{"compound": "BaSr2Sc4O9", "space_group": "R-3m, #166", "method": "DFT-HSE06", "remark": "doubtful: the cell and its end members may not have kept one structure", "mixing energy relative to Ba3Sc4O9 and Sr3Sc4O9 in the R-3m structure [meV atom⁻¹]": -7.577}